Formula & System & Method & Remark & Log10 of the forward rate constant in s⁻¹ (200 °C) & Log10 of the forward rate constant in s⁻¹ (300 °C) & Log10 of the forward rate constant in s⁻¹ (400 °C) & Log10 of the backward rate constant in s⁻¹ (300 °C, per site at unit coverages) \\
\hline
*N2H4 → *NH2NH + *H on Ru(0001) predosed with chlorine to 5.9 atoms nm⁻² & 1.02 nm² surface supercell & harmonic transition-state theory on r2SCAN+rVV10//rev-vdW-DF2 & the same calculation in rev-vdW-DF2 missed its lab check on clean surfaces' barriers & 2.2 & 4.2 & 5.6 & 3.2 \\